Relaxed structures from a DFT study of interstitial H in amorphous In-W oxide (In:W = 5:1)

They can include metastable forms and reference structures, such as a clean host or a free molecule. Learned potentials proposed many of the starting structures, and made any amorphous part.

A periodic cell (In50O105W10), relaxed in r2SCAN:
165
Lattice="13.1715 0 0 0 13.1715 0 0 0 13.1715" pbc="T T T"
In 8.247 2.796 0.124
W 6.545 10.035 0.112
O 8.196 10.945 0.061
In 1.787 10.592 0.282
In 1.631 0.734 0.538
O 9.696 4.169 0.569
In 11.777 9.407 0.58
O 2.453 3.09 0.67
O 6.505 0.467 0.828
O 3.351 12.563 0.814
O 12.792 1.656 0.884
O 12.332 4.794 1.013
In 0.564 6.275 1.031
In 6.178 7.056 1.071
O 3.963 6.82 1.203
In 8.635 12.636 1.277
O 5.675 10.956 1.372
O 7.399 8.759 1.521
O 6.876 3.131 1.614
O 10.255 6.864 1.7
O 13.076 10.775 1.701
O 4.498 1.962 1.881
O 13.052 8.063 1.886
O 2.592 10.025 2.094
O 10.395 13.122 2.322
W 6.14 1.377 2.417
In 10.534 4.896 2.375
O 10.603 9.755 2.506
O 1.553 1.049 2.602
W 12.629 2.101 2.616
O 1.897 5.713 2.588
In 3.971 11.561 2.573
In 2.797 2.808 2.802
O 5.75 5.92 2.765
O 11.056 2.878 2.868
W 3.732 6.1 2.921
O 8.018 11.521 2.929
O 7.929 1.198 2.95
In 11.687 11.686 2.958
O 0.663 3.365 3.218
In 8.576 9.512 3.199
In 6.917 4.341 3.332
In 11.367 7.838 3.264
In 0.927 9.663 3.294
O 5.502 13.094 3.362
O 8.768 5.078 3.645
O 12.453 0.783 3.806
O 3.823 4.448 3.816
O 11.717 5.849 3.849
In 9.569 0.597 4.129
O 5.89 2.685 4.081
O 3.735 7.353 4.061
O 9.397 7.681 4.178
O 4.817 10.345 4.199
In 0.439 5.19 4.277
O 0.239 11.523 4.333
O 3.055 12.085 4.434
In 6.639 11.691 4.545
In 1.434 0.188 4.609
O 3.162 2.045 4.698
O 1.094 7.095 4.73
O 12.535 8.939 4.717
O 10.638 11.925 4.905
O 2.183 9.547 5.134
O 7.929 10.069 5.199
W 9.13 6.21 5.328
O 7.998 13.133 5.549
W 4.594 2.851 5.642
W 3.595 10.542 5.609
O 10.145 1.787 5.722
O 7.409 6.003 5.78
O 10.086 4.807 5.922
In 12.121 10.729 5.869
O 0.182 4.279 6.081
O 0.681 1.258 6.203
O 5.196 1.369 6.337
W 0.546 7.88 6.269
O 5.442 11.505 6.319
In 9.07 11.487 6.339
O 5.652 4.136 6.383
In 11.813 0.956 6.704
O 9.591 7.215 6.754
O 4.212 9.207 6.807
O 12.402 6.878 6.861
O 3.287 3.278 6.974
O 2.897 11.682 6.986
In 8.546 1.405 7.128
O 0.275 9.573 7.06
In 11.707 4.779 7.228
O 1.888 7.427 7.317
O 10.517 10.234 7.275
In 1.189 2.956 7.37
O 12.603 12.214 7.387
In 6.532 5.813 7.689
In 5.984 9.866 7.74
In 4.867 12.975 7.683
O 9.978 13.106 7.745
In 9.047 8.82 7.895
O 12.104 2.692 7.982
O 7.902 10.699 8.039
O 7.072 8.002 8.077
O 4.577 6.17 8.166
In 1.129 11.125 8.209
O 6.853 0.593 8.261
O 8.339 2.953 8.52
In 3.491 7.924 8.548
O 1.634 4.597 8.732
In 3.693 4.396 8.787
O 10.719 5.367 8.902
In 11.074 11.659 8.867
O 3.731 1.065 8.968
O 5.418 11.535 9.127
O 2.381 9.813 9.278
O 1.228 1.861 9.35
O 7.515 5.776 9.635
O 5.061 8.966 9.56
In 7.423 12.123 9.569
O 5.432 3.717 9.705
O 12.665 10.535 9.741
In 6.771 2.156 9.762
O 9.726 8.606 9.809
O 1.393 12.484 9.785
In 9.233 4.282 9.913
In 12.379 2.247 10.016
W 2.449 0.679 10.181
In 10.989 7.048 10.217
O 12.987 7.128 10.316
O 2.517 7.197 10.27
In 6.69 7.791 10.261
O 9.409 11.692 10.299
O 11.695 0.184 10.446
In 4.064 10.557 10.544
In 1.153 5.477 10.598
In 1.032 8.797 10.61
O 7.594 0.567 10.877
O 10.455 2.661 10.946
O 2.995 4.063 11.051
O 3.608 12.58 11.078
In 9.723 0.571 11.214
O 12.978 3.911 11.156
O 5.184 6.648 11.201
In 6.275 4.942 11.341
O 7.702 3.416 11.369
O 10.155 5.575 11.475
In 12.59 11.645 11.535
O 7.536 9.095 11.643
In 9.479 9.937 11.568
O 2.232 1.567 11.805
O 5.739 11.155 11.944
O 4.81 1.856 12.014
O 2.921 9.476 12.01
In 3.527 7.409 12.219
O 0.223 9.63 12.339
O 10.528 8.269 12.409
W 3.658 3.199 12.466
In 11.388 4.059 12.462
O 1.717 6.314 12.559
O 10.928 11.081 12.641
O 0.963 12.329 12.633
In 4.951 12.997 12.682
O 7.387 6.05 12.937
O 4.86 4.387 12.993
O 5.378 8.627 13.036
In 9.34 6.652 13.096
O 9.233 0.991 13.165

A periodic cell (HIn50O105W10, charge -1), relaxed in r2SCAN:
166
Lattice="13.1715 0 0 0 13.1715 0 0 0 13.1715" pbc="T T T"
O 8.204 10.944 0.031
In 8.261 2.838 0.138
W 6.568 10.032 0.055
In 1.811 10.57 0.229
In 1.614 0.72 0.461
O 9.691 4.254 0.53
O 2.41 3.035 0.585
In 11.8 9.351 0.557
O 6.558 0.456 0.712
In 0.446 6.222 0.748
O 3.333 12.492 0.722
O 12.787 1.603 0.864
In 6.168 7.07 1.128
O 12.343 4.619 1.174
O 3.988 6.978 1.235
In 8.605 12.669 1.227
O 5.64 10.869 1.323
O 4.522 1.897 1.511
O 7.414 8.744 1.491
O 6.936 3.164 1.706
O 10.167 6.803 1.747
O 13.088 10.722 1.657
O 13.002 7.972 1.801
O 2.589 9.995 2.059
W 6.139 1.411 2.338
O 10.407 13.08 2.262
In 10.445 4.84 2.425
O 1.588 0.984 2.53
O 1.816 5.796 2.48
O 10.605 9.708 2.493
In 3.958 11.553 2.517
W 12.604 2.143 2.558
In 2.851 2.686 2.652
O 5.678 5.866 2.733
O 7.936 1.068 2.807
W 3.63 6.086 2.841
O 10.976 2.811 2.853
O 8.015 11.481 2.862
In 11.676 11.64 2.897
O 0.695 3.315 3.212
In 11.352 7.787 3.241
In 8.577 9.492 3.183
In 0.928 9.624 3.25
O 5.47 13.063 3.214
In 6.747 4.35 3.592
O 3.717 4.352 3.612
O 12.47 0.817 3.751
O 8.677 5.032 3.793
O 5.747 2.471 3.885
O 11.636 5.811 3.907
In 9.59 0.596 4.056
O 3.659 7.212 4.107
In 0.411 5.189 4.162
O 9.381 7.657 4.216
O 4.818 10.34 4.161
O 0.226 11.514 4.272
O 3.039 12.07 4.383
In 1.402 0.168 4.538
In 6.641 11.723 4.454
O 3.187 1.954 4.595
O 1.046 7.102 4.662
O 12.532 8.949 4.667
O 10.628 11.911 4.852
O 2.198 9.533 5.103
O 7.895 10.088 5.16
W 9.139 6.215 5.408
O 8.016 13.153 5.489
O 10.161 1.802 5.648
W 4.465 2.887 5.551
O 5.655 4.256 5.569
W 3.608 10.546 5.569
In 12.118 10.743 5.828
O 10.103 4.833 6.043
O 7.44 6.039 5.968
O 0.721 1.308 6.135
O 0.244 4.364 6.057
W 0.574 7.913 6.207
In 9.058 11.479 6.29
O 5.457 11.559 6.251
O 5.248 1.573 6.407
In 11.843 0.999 6.633
O 12.428 6.944 6.839
O 9.631 7.27 6.796
O 4.246 9.242 6.79
O 3.306 3.445 6.89
O 2.911 11.703 6.931
O 0.302 9.608 7.006
In 8.588 1.436 7.081
O 1.929 7.446 7.237
In 11.793 4.866 7.256
O 10.536 10.277 7.255
O 12.628 12.257 7.315
In 1.18 3.002 7.355
In 4.956 13.029 7.618
In 6.015 9.888 7.719
O 10.015 13.15 7.689
O 12.153 2.707 7.946
In 6.582 6.005 7.853
O 4.558 6.197 8.049
In 9.153 8.836 8.025
O 7.945 10.712 8.02
In 1.16 11.178 8.134
O 6.92 0.611 8.22
O 7.133 8.09 8.197
O 8.378 3.002 8.478
In 3.439 7.926 8.574
In 3.692 4.468 8.832
O 1.628 4.605 8.818
In 11.094 11.72 8.822
O 3.832 1.116 8.912
O 10.973 5.382 9.043
O 5.457 11.541 9.068
O 2.383 9.829 9.231
O 1.296 1.858 9.263
O 5.551 3.83 9.489
O 5.019 8.958 9.549
In 7.462 12.132 9.549
In 6.806 2.193 9.723
O 7.566 5.857 9.713
H 12.75 7.861 9.661
O 12.711 10.645 9.693
O 1.493 12.5 9.716
In 9.3 4.327 9.872
O 9.976 8.643 9.861
In 12.39 2.209 9.985
W 2.527 0.709 10.106
O 2.276 7.191 10.271
O 9.45 11.728 10.28
O 11.7 0.195 10.418
In 6.618 7.828 10.388
In 11.225 7.058 10.49
In 0.93 8.864 10.469
In 4.071 10.582 10.507
O 7.614 0.592 10.826
In 1.197 5.266 10.833
O 10.462 2.711 10.857
O 3.139 3.961 11.008
O 5.044 6.563 11.023
O 3.686 12.6 11.005
In 9.726 0.663 11.173
O 13.134 3.569 11.317
In 6.284 4.952 11.323
O 7.679 3.415 11.364
O 10.008 5.592 11.44
In 9.538 9.946 11.54
In 12.566 11.665 11.52
O 7.591 9.178 11.555
O 2.304 1.525 11.752
O 4.894 1.864 11.882
O 12.674 6.209 11.855
O 5.758 11.154 11.907
O 2.962 9.471 11.976
In 3.514 7.407 12.195
O 0.237 9.584 12.277
In 11.495 4.262 12.415
W 3.742 3.141 12.483
O 10.491 8.244 12.463
O 10.96 11.05 12.649
O 0.968 12.297 12.578
O 2.083 5.965 12.686
In 4.974 13.015 12.656
O 7.3 6.162 12.848
O 5.486 8.566 12.87
O 4.913 4.363 13.004
O 9.268 1.041 13.135
In 9.288 6.6 13.12

A periodic cell (HIn50O105W10, charge -1), relaxed in HSE06:
166
Lattice="13.1715 0 0 0 13.1715 0 0 0 13.1715" pbc="T T T"
O 8.199 10.962 0.049
In 8.264 2.84 0.144
W 6.573 10.061 0.068
In 1.807 10.547 0.227
In 1.615 0.707 0.471
O 9.69 4.251 0.523
In 11.804 9.338 0.534
O 2.437 2.99 0.575
O 6.54 0.451 0.74
In 0.441 6.234 0.714
O 3.326 12.506 0.759
O 12.801 1.594 0.882
O 12.324 4.668 1.104
In 6.188 7.098 1.109
O 4.008 6.996 1.185
In 8.588 12.683 1.249
O 5.624 10.859 1.332
O 7.405 8.771 1.502
O 4.534 1.872 1.589
O 6.946 3.137 1.708
O 13.056 10.698 1.666
O 10.106 6.794 1.762
O 12.967 7.958 1.754
O 2.56 10.02 2.067
O 10.394 13.061 2.285
W 6.144 1.393 2.366
In 10.45 4.844 2.409
O 1.577 0.998 2.547
O 1.813 5.853 2.454
O 10.588 9.685 2.498
In 3.952 11.55 2.54
W 12.631 2.131 2.571
In 2.857 2.68 2.652
O 5.685 5.874 2.678
O 7.941 1.063 2.831
O 11.033 2.841 2.837
W 3.627 6.105 2.783
O 8.009 11.486 2.878
In 11.639 11.601 2.891
O 0.706 3.334 3.186
In 11.349 7.774 3.211
In 8.569 9.501 3.179
O 5.486 13.059 3.244
In 0.917 9.662 3.26
O 3.718 4.377 3.504
In 6.73 4.361 3.552
O 12.474 0.825 3.763
O 8.651 5.046 3.811
O 11.687 5.81 3.834
O 5.79 2.474 3.91
In 9.571 0.55 4.077
O 3.694 7.205 4.056
In 0.429 5.185 4.159
O 9.389 7.648 4.228
O 4.812 10.37 4.184
O 0.193 11.511 4.267
O 3.019 12.069 4.389
In 1.381 0.146 4.542
In 6.632 11.706 4.473
O 3.223 1.988 4.596
O 1.087 7.06 4.713
O 12.56 8.923 4.651
O 10.612 11.858 4.845
O 2.213 9.526 5.094
O 7.888 10.081 5.147
W 9.104 6.233 5.41
O 5.606 4.284 5.532
O 8.023 13.123 5.518
O 10.171 1.761 5.647
W 4.496 2.878 5.563
W 3.592 10.542 5.59
In 12.109 10.728 5.827
O 10.127 4.893 6.007
O 7.417 6.032 5.987
O 0.725 1.307 6.129
O 0.237 4.354 6.054
W 0.574 7.905 6.209
In 9.054 11.448 6.285
O 5.434 11.576 6.278
O 5.3 1.598 6.434
In 11.859 0.997 6.642
O 12.433 6.943 6.837
O 9.559 7.29 6.8
O 4.258 9.255 6.796
O 3.326 3.419 6.899
O 2.856 11.656 6.917
O 0.292 9.608 6.986
In 8.621 1.42 7.092
In 11.791 4.863 7.243
In 1.19 3.003 7.348
O 1.91 7.484 7.27
O 10.528 10.277 7.262
O 12.624 12.245 7.304
In 5.028 13.054 7.644
O 10.043 13.156 7.697
In 5.998 9.916 7.757
O 12.168 2.702 7.945
In 6.586 6.106 7.862
In 9.148 8.85 8.048
O 7.943 10.721 8.013
O 4.565 6.202 8.089
In 1.137 11.155 8.146
O 6.96 0.619 8.235
O 7.124 8.141 8.25
O 8.411 2.996 8.477
In 3.429 7.927 8.596
In 3.716 4.449 8.817
O 1.659 4.597 8.805
In 11.093 11.723 8.818
O 3.82 1.056 8.91
O 10.955 5.383 9.014
O 5.492 11.558 9.1
O 1.304 1.84 9.252
O 2.361 9.829 9.264
O 5.526 3.776 9.559
H 12.739 7.886 9.608
O 4.995 8.972 9.563
In 7.5 12.139 9.554
In 6.859 2.209 9.726
O 7.541 5.865 9.71
O 12.691 10.661 9.696
O 1.477 12.494 9.714
In 9.306 4.328 9.868
O 9.992 8.635 9.862
In 12.396 2.206 9.978
W 2.514 0.686 10.099
O 2.27 7.199 10.275
O 9.469 11.72 10.279
O 11.707 0.208 10.446
In 6.59 7.857 10.443
In 11.223 7.047 10.463
In 0.902 8.84 10.459
In 4.063 10.584 10.531
O 7.67 0.609 10.801
In 1.199 5.265 10.806
O 10.474 2.716 10.853
O 3.111 3.936 10.987
O 5.047 6.576 11.05
O 3.657 12.584 11.023
In 9.75 0.675 11.193
O 13.123 3.587 11.279
In 6.285 4.958 11.315
O 7.691 3.432 11.374
O 10.023 5.586 11.427
O 7.589 9.242 11.53
In 9.548 9.935 11.535
In 12.574 11.668 11.52
O 2.277 1.5 11.736
O 12.691 6.234 11.786
O 4.854 1.828 11.911
O 5.745 11.178 11.938
O 2.995 9.465 12.013
In 3.497 7.399 12.191
O 0.254 9.576 12.265
W 3.722 3.127 12.448
In 11.496 4.265 12.383
O 10.479 8.233 12.467
O 10.977 11.019 12.626
O 0.952 12.275 12.62
O 2.069 5.957 12.665
In 4.945 13.004 12.689
O 7.31 6.195 12.823
O 5.54 8.586 12.848
O 4.899 4.329 12.962
O 9.248 1.038 13.141
In 9.302 6.575 13.111

A periodic cell (HIn50O105W10, charge +1), relaxed in r2SCAN:
166
Lattice="13.1715 0 0 0 13.1715 0 0 0 13.1715" pbc="T T T"
W 6.559 10.041 0.098
O 8.201 10.946 0.069
In 8.191 2.756 0.197
In 1.81 10.569 0.245
In 1.595 0.676 0.485
O 2.435 3.146 0.601
O 9.66 4.14 0.598
In 11.791 9.408 0.577
O 6.567 0.487 0.707
O 3.31 12.454 0.739
O 12.782 1.672 0.856
In 0.501 6.301 0.915
O 12.281 4.817 1.047
O 3.968 6.819 1.127
In 6.201 7.062 1.119
In 8.609 12.662 1.265
O 5.665 10.915 1.367
O 4.475 1.808 1.516
O 7.397 8.757 1.538
O 6.867 3.164 1.731
O 13.077 10.772 1.684
O 10.106 6.823 1.798
O 12.99 8.038 1.868
O 2.578 9.963 2.067
O 10.408 13.117 2.304
W 6.103 1.384 2.361
In 10.404 4.854 2.441
O 1.541 0.995 2.537
O 1.842 5.756 2.455
O 10.592 9.72 2.522
In 3.951 11.513 2.534
W 12.622 2.082 2.6
In 2.858 2.674 2.649
O 5.693 5.866 2.741
O 7.911 1.081 2.818
W 3.692 6.061 2.816
O 11.059 2.865 2.878
O 8.042 11.504 2.931
In 11.661 11.657 2.941
O 0.679 3.306 3.24
In 8.561 9.492 3.215
O 5.466 13.038 3.236
In 11.327 7.801 3.268
In 0.913 9.637 3.268
In 6.746 4.324 3.61
O 3.691 4.361 3.633
O 12.469 0.761 3.792
O 8.673 5.013 3.808
O 5.688 2.462 3.877
O 11.693 5.801 3.85
O 3.675 7.266 4.005
In 9.531 0.571 4.093
In 0.453 5.212 4.06
O 4.802 10.326 4.186
O 9.379 7.636 4.268
O 0.22 11.489 4.314
O 3.025 12.049 4.391
In 6.617 11.697 4.493
In 1.401 0.141 4.566
O 3.147 1.945 4.602
O 1.07 7.073 4.676
O 12.525 8.915 4.706
O 10.631 11.931 4.898
O 2.171 9.507 5.135
O 7.891 10.067 5.204
W 9.165 6.177 5.429
O 7.977 13.149 5.529
W 4.458 2.845 5.561
O 5.648 4.21 5.572
W 3.578 10.531 5.588
O 10.131 1.794 5.673
O 10.218 4.803 5.949
In 12.109 10.717 5.854
O 7.488 5.933 6.02
O 0.673 1.315 6.133
O 0.513 4.494 6.144
W 0.564 7.884 6.219
O 5.422 11.542 6.281
In 9.049 11.491 6.311
O 5.242 1.513 6.384
In 11.796 0.95 6.645
H 1.076 5.135 6.622
O 12.462 6.835 6.849
O 9.663 7.199 6.838
O 4.245 9.216 6.792
O 3.322 3.381 6.927
O 2.866 11.667 6.943
O 0.265 9.545 7.047
In 8.556 1.426 7.12
O 1.935 7.394 7.222
In 11.746 4.819 7.316
O 10.518 10.264 7.257
O 12.625 12.231 7.338
In 1.253 2.818 7.461
In 4.927 13.019 7.648
In 6.008 9.895 7.722
O 10.01 13.146 7.714
O 12.191 2.757 7.92
In 6.641 5.952 7.903
In 9.101 8.842 7.938
O 4.619 6.166 8.022
O 7.921 10.725 8.031
O 7.129 8.062 8.172
In 1.127 11.105 8.183
O 6.879 0.613 8.26
O 8.375 2.97 8.536
In 3.517 7.931 8.489
O 1.651 4.593 8.673
In 3.723 4.487 8.846
In 11.085 11.694 8.841
O 3.706 1.072 8.903
O 10.752 5.376 8.978
O 5.43 11.552 9.101
O 2.392 9.795 9.247
O 1.225 1.859 9.387
O 5.069 8.965 9.542
O 5.558 3.829 9.551
In 7.44 12.13 9.574
O 12.675 10.552 9.693
O 1.431 12.484 9.735
In 6.792 2.171 9.779
O 7.627 5.853 9.774
O 9.828 8.663 9.829
In 12.386 2.255 10.013
In 9.267 4.272 9.97
W 2.494 0.644 10.178
O 2.551 7.14 10.186
In 11.006 7.062 10.303
O 13.009 7.123 10.256
O 9.437 11.707 10.29
O 11.71 0.194 10.419
In 6.678 7.843 10.365
In 4.084 10.549 10.52
In 1.142 5.463 10.573
In 1.074 8.764 10.594
O 7.623 0.574 10.865
O 10.485 2.661 10.942
O 3.046 4.049 11.015
O 3.642 12.579 11.048
O 5.152 6.589 11.091
In 9.741 0.577 11.22
O 12.982 3.914 11.168
O 7.71 3.398 11.407
In 6.323 4.949 11.374
O 10.196 5.552 11.532
In 12.583 11.616 11.495
O 7.586 9.148 11.637
In 9.519 9.949 11.569
O 2.251 1.543 11.804
O 4.826 1.842 11.826
O 5.731 11.149 11.942
O 2.934 9.441 11.963
In 3.554 7.387 12.168
O 0.232 9.601 12.311
W 3.688 3.151 12.431
O 10.543 8.238 12.438
In 11.387 4.006 12.513
O 1.696 6.362 12.483
O 10.947 11.075 12.642
O 0.975 12.29 12.551
In 4.962 13.025 12.696
O 7.372 6.117 12.906
O 4.907 4.324 12.961
O 5.447 8.586 12.965
In 9.346 6.619 13.125
O 9.287 1.016 13.166

A periodic cell (HIn50O105W10, charge +1), relaxed in HSE06:
166
Lattice="13.1715 0 0 0 13.1715 0 0 0 13.1715" pbc="T T T"
W 6.553 10.058 0.11
O 8.183 10.957 0.082
In 8.208 2.77 0.196
In 1.801 10.559 0.243
In 1.596 0.674 0.486
O 2.455 3.086 0.589
O 9.677 4.143 0.588
In 11.79 9.401 0.56
O 6.544 0.469 0.737
O 3.301 12.468 0.77
O 12.801 1.666 0.871
In 0.505 6.313 0.904
O 12.276 4.857 0.986
O 3.986 6.834 1.104
In 6.224 7.077 1.106
In 8.586 12.671 1.279
O 5.639 10.891 1.375
O 7.391 8.774 1.542
O 4.494 1.799 1.59
O 6.887 3.137 1.729
O 13.04 10.754 1.69
O 10.075 6.808 1.801
O 12.973 8.037 1.843
O 2.545 9.991 2.071
O 10.383 13.09 2.32
W 6.112 1.365 2.386
In 10.408 4.855 2.434
O 1.846 5.801 2.442
O 1.54 1.001 2.549
O 10.575 9.699 2.527
W 12.655 2.084 2.603
In 3.938 11.512 2.557
In 2.87 2.661 2.654
O 5.705 5.865 2.696
O 7.915 1.073 2.84
W 3.702 6.071 2.78
O 11.113 2.891 2.858
O 8.017 11.504 2.934
In 11.627 11.629 2.933
O 0.705 3.317 3.227
In 11.324 7.79 3.243
In 8.552 9.508 3.205
In 0.891 9.655 3.264
O 5.475 13.035 3.261
O 3.699 4.374 3.549
In 6.745 4.328 3.575
O 12.469 0.772 3.784
O 8.663 5.017 3.819
O 11.74 5.802 3.784
O 5.743 2.462 3.903
In 0.476 5.212 4.05
O 3.716 7.247 3.982
In 9.52 0.538 4.106
O 4.79 10.355 4.209
O 9.386 7.623 4.266
O 0.186 11.482 4.303
O 3.001 12.049 4.401
In 6.603 11.683 4.509
In 1.371 0.116 4.567
O 3.192 1.973 4.606
O 1.103 7.034 4.727
O 12.544 8.89 4.695
O 10.614 11.885 4.886
O 2.18 9.497 5.117
O 7.883 10.065 5.184
W 9.144 6.196 5.426
O 5.607 4.242 5.54
O 7.987 13.125 5.55
W 4.49 2.842 5.57
W 3.553 10.525 5.607
O 10.142 1.761 5.669
In 12.099 10.707 5.85
O 10.242 4.862 5.919
O 7.474 5.93 6.019
O 0.676 1.314 6.125
O 0.501 4.486 6.144
W 0.555 7.877 6.223
In 9.043 11.464 6.298
O 5.394 11.561 6.307
O 5.296 1.546 6.414
H 1.062 5.127 6.615
In 11.81 0.952 6.655
O 9.599 7.225 6.833
O 4.25 9.226 6.802
O 3.343 3.359 6.933
O 12.464 6.832 6.854
O 2.799 11.611 6.929
O 0.247 9.545 7.028
In 8.588 1.415 7.123
In 11.74 4.811 7.307
O 1.911 7.436 7.253
O 10.506 10.269 7.26
O 12.617 12.223 7.322
In 1.265 2.816 7.453
In 4.999 13.049 7.67
O 10.036 13.158 7.718
In 5.99 9.925 7.752
O 12.2 2.761 7.918
In 6.646 6.053 7.886
In 9.101 8.86 7.966
O 7.917 10.734 8.019
O 4.629 6.166 8.059
O 7.123 8.113 8.212
In 1.093 11.078 8.201
O 6.922 0.621 8.269
O 8.406 2.967 8.53
In 3.511 7.932 8.499
O 1.683 4.582 8.667
In 3.747 4.463 8.834
In 11.079 11.704 8.833
O 3.698 1.015 8.897
O 10.743 5.38 8.958
O 5.464 11.568 9.129
O 2.369 9.795 9.279
O 1.228 1.837 9.361
O 5.518 3.763 9.635
O 5.046 8.977 9.55
In 7.478 12.14 9.572
O 12.644 10.585 9.694
O 1.417 12.475 9.736
In 6.845 2.188 9.774
O 7.592 5.855 9.753
O 9.854 8.654 9.832
In 12.398 2.259 10.008
In 9.267 4.284 9.959
W 2.483 0.621 10.166
O 2.557 7.14 10.191
In 11.021 7.051 10.283
O 13.017 7.118 10.264
O 9.45 11.704 10.289
O 11.711 0.215 10.447
In 6.65 7.863 10.402
In 4.078 10.553 10.534
In 1.155 5.459 10.557
In 1.096 8.736 10.622
O 7.673 0.593 10.836
O 10.498 2.678 10.936
O 3.019 4.027 11.005
O 12.978 3.928 11.133
O 5.156 6.596 11.114
O 3.616 12.565 11.057
In 9.76 0.596 11.234
O 7.726 3.42 11.41
In 6.321 4.951 11.365
O 10.196 5.565 11.51
In 12.58 11.623 11.496
O 7.578 9.198 11.611
In 9.523 9.94 11.562
O 2.221 1.52 11.777
O 4.785 1.805 11.865
O 2.944 9.433 11.982
O 5.705 11.158 11.973
In 3.552 7.381 12.172
O 0.24 9.6 12.302
W 3.673 3.137 12.405
O 10.529 8.238 12.45
In 11.391 4.032 12.481
O 1.692 6.371 12.472
O 10.954 11.049 12.622
O 0.95 12.275 12.592
In 4.935 13.01 12.726
O 4.888 4.299 12.927
O 7.384 6.141 12.884
O 5.484 8.592 12.951
In 9.361 6.605 13.119
O 9.258 1.012 13.167

A periodic cell (HIn50O105W10, charge +1), relaxed in r2SCAN:
166
Lattice="13.1715 0 0 0 13.1715 0 0 0 13.1715" pbc="T T T"
O 9.306 1.027 0.002
W 6.585 10.018 0.111
O 8.207 10.951 0.059
In 8.195 2.761 0.191
In 1.807 10.562 0.247
In 1.57 0.648 0.498
O 2.447 3.143 0.618
O 9.643 4.181 0.569
In 11.79 9.401 0.575
O 6.61 0.507 0.716
O 3.305 12.454 0.75
O 12.782 1.627 0.859
O 12.268 4.801 1.015
In 0.502 6.272 0.975
O 3.964 6.797 1.132
In 6.197 7.042 1.098
O 5.661 10.948 1.326
In 8.627 12.667 1.267
O 4.498 1.814 1.518
O 7.381 8.771 1.532
O 6.891 3.164 1.749
O 13.1 10.792 1.66
O 10.131 6.842 1.77
O 13.013 8.051 1.866
O 2.587 9.96 2.068
O 10.426 13.12 2.306
W 6.125 1.392 2.381
In 10.412 4.869 2.423
O 1.554 0.977 2.543
O 1.838 5.745 2.517
O 10.615 9.732 2.51
In 3.958 11.506 2.541
W 12.615 2.091 2.593
In 2.86 2.667 2.654
O 5.698 5.872 2.73
O 7.925 1.075 2.838
O 11.042 2.865 2.847
W 3.682 6.052 2.832
O 8.04 11.493 2.91
In 11.679 11.658 2.935
O 0.679 3.32 3.169
In 8.588 9.502 3.216
O 5.48 13.031 3.226
In 11.35 7.804 3.264
In 0.923 9.633 3.27
O 3.735 4.347 3.64
In 6.739 4.336 3.613
O 12.476 0.798 3.82
O 8.652 5.068 3.753
O 11.694 5.81 3.827
O 5.702 2.451 3.898
O 3.692 7.257 4.02
In 9.564 0.585 4.097
In 0.433 5.17 4.192
O 9.392 7.676 4.232
O 4.828 10.326 4.184
O 0.232 11.493 4.299
O 3.051 12.06 4.4
In 6.64 11.703 4.493
In 1.412 0.138 4.567
O 3.145 1.96 4.608
O 1.074 7.071 4.706
O 12.538 8.92 4.7
O 10.643 11.925 4.89
O 2.205 9.528 5.12
O 7.915 10.079 5.204
W 9.117 6.217 5.385
O 7.993 13.155 5.521
W 4.456 2.863 5.566
O 5.68 4.201 5.59
W 3.605 10.54 5.586
O 10.148 1.792 5.684
In 12.123 10.709 5.848
O 10.097 4.816 5.935
O 7.414 6.034 5.929
O 0.208 4.324 6.047
O 0.724 1.25 6.177
W 0.558 7.865 6.248
O 5.449 11.543 6.282
In 9.068 11.502 6.316
O 5.194 1.527 6.425
In 11.824 0.946 6.642
O 9.616 7.217 6.811
O 4.252 9.218 6.8
O 3.31 3.449 6.899
O 12.411 6.881 6.864
O 0.302 9.563 7.035
O 2.91 11.687 6.957
In 8.565 1.412 7.118
In 11.723 4.797 7.212
In 1.192 2.973 7.266
O 1.911 7.397 7.283
O 10.533 10.262 7.261
O 12.622 12.218 7.333
In 6.015 9.896 7.723
In 4.911 13.005 7.653
O 10.008 13.128 7.714
In 6.652 6.006 7.844
O 12.161 2.683 7.941
In 9.104 8.858 7.928
O 4.632 6.173 8.034
O 7.925 10.73 8.031
O 7.139 8.078 8.176
In 1.153 11.134 8.171
O 6.875 0.589 8.258
O 8.357 2.952 8.526
In 3.51 7.932 8.491
O 1.689 4.499 8.813
In 3.752 4.492 8.845
In 11.101 11.69 8.838
O 10.752 5.332 8.912
O 3.769 1.088 9.003
O 5.416 11.536 9.113
O 2.407 9.845 9.273
O 1.293 2.055 9.414
O 5.083 8.924 9.537
O 5.529 3.778 9.6
In 7.437 12.113 9.581
O 1.378 12.708 9.585
H 1.55 2.978 9.665
O 7.603 5.836 9.732
O 12.729 10.589 9.703
In 6.788 2.143 9.773
O 9.835 8.653 9.816
In 9.257 4.261 9.932
In 12.326 2.242 9.989
In 11.001 7.026 10.211
O 2.537 7.17 10.206
W 2.595 0.585 10.273
O 12.999 7.152 10.255
O 9.449 11.696 10.288
O 11.706 0.197 10.43
In 6.68 7.808 10.383
In 1.123 5.515 10.612
In 1.057 8.805 10.579
In 4.134 10.474 10.551
O 7.621 0.555 10.871
O 10.455 2.658 10.944
O 12.971 3.909 11.133
O 3.071 4.029 11.079
O 5.132 6.565 11.107
O 3.597 12.483 11.088
In 9.731 0.563 11.229
O 7.709 3.384 11.397
In 6.318 4.928 11.355
O 10.191 5.556 11.478
In 12.57 11.627 11.521
O 7.574 9.167 11.615
In 9.526 9.94 11.562
O 2.192 1.556 11.804
O 4.761 1.731 11.828
O 5.742 11.148 11.929
O 2.934 9.428 11.984
In 3.535 7.374 12.187
O 0.225 9.614 12.311
O 10.535 8.252 12.438
W 3.716 3.112 12.471
In 11.374 4.015 12.48
O 1.679 6.351 12.52
O 1.048 12.291 12.454
O 10.94 11.087 12.654
O 7.377 6.163 12.845
In 5.006 12.967 12.77
O 4.979 4.244 12.977
O 5.447 8.584 12.956
In 9.367 6.606 13.101
